Computed values

Nd3SnN (space group Pm-3m) by PBEsol+U -> magnetization M 2.0 μB/atom